monoclinic HfO2 (P21/c, #14), Co at an interstitial site, q = +2, S = 1/2, approximately C_i symmetry
functional: DD-PBE0 on HSE06 geometries
total spin population on the Co atoms: 1.00 electrons
total spin population on the Hf atoms: 0.00 electrons
total spin population on the O atoms: 0.00 electrons